[HSE12s+SOC] Sc6Bi2SbTe3 in C2/m, -4.5% biaxial strain in the (001) plane: density of states within about 0.4 eV of the Fermi level = 0.431 states/eV per atom
[DFT-PBEsol] monoclinic TaNb2Ni2Al7 in No. 8, +1.5% [010] uniaxial strain: density of states within about 0.4 eV of the Fermi level = 0.622 states/eV per atom, energy relative to the unstrained cell = 2.469 meV/atom, uniaxial stress, positive in tension = 3.627 GPa